Computed values

Li2MgZn (Fm-3m) was studied in PET-OMAD-S (machine-learned potential), where its V/N equals 16.4 Å^3/atom. Ta4W (R-3m) (-1.5% uniaxial deformation along [11-20]) was studied in MACE-MPA-0 (machine-learned potential), where its V/N equals 17.7 Å^3/atom.